Computed values

HSE06+D3 run on Tl3In5(OH)16F8 [P-1] finished: calculated energy band gap = 3.28 eV
HSE06 run on orthorhombic Cd6GeTe8 [Imm2] finished: calculated energy band gap = 0.22 eV